Compound; Space group; Case; Method; Computed ε(lowest unoccupied) − ε(highest occupied) [eV]; Total spin moment m_s of the cell [Bohr magnetons]; Maximum atom-resolved spin moment [Bohr magnetons]
Zr3SiO8; #121; substitutional nitrogen on the oxygen site (N(O)) (4-fold site), 1/32 substitution; PBE0; 2.933; 1; 0.582